Simulation summary

r2SCAN+rVV10 run on vanadia (C2/m) finished: vibrational free energy at 50 K = 79 meV/atom, vibrational free energy at 100 K = 77 meV/atom, vibrational free energy at 200 K = 69 meV/atom, vibrational free energy at 298 K = 54 meV/atom, vibrational free energy at 600 K = -25 meV/atom, vibrational free energy at 1000 K = -184 meV/atom
r2SCAN+U run on InCrBF₆ (P1) finished: vibrational free energy at 50 K = 62 meV/atom, vibrational free energy at 100 K = 58 meV/atom, vibrational free energy at 200 K = 40 meV/atom, vibrational free energy at 298 K = 14 meV/atom, vibrational free energy at 600 K = -101 meV/atom, vibrational free energy at 1000 K = -308 meV/atom
r²SCAN run on Al₉Rh₂ (P2₁/c) finished: vibrational free energy at 50 K = 43 meV/atom, vibrational free energy at 100 K = 41 meV/atom, vibrational free energy at 200 K = 29 meV/atom, vibrational free energy at 298 K = 7 meV/atom, vibrational free energy at 600 K = -102 meV/atom, vibrational free energy at 1000 K = -304 meV/atom
r2SCAN+rVV10 run on Bi₃Ba₅ (P6₃/mcm) finished: vibrational free energy at 50 K = 9 meV/atom, vibrational free energy at 100 K = -2 meV/atom, vibrational free energy at 200 K = -42 meV/atom, vibrational free energy at 298 K = -93 meV/atom, vibrational free energy at 600 K = -297 meV/atom, vibrational free energy at 1000 K = -628 meV/atom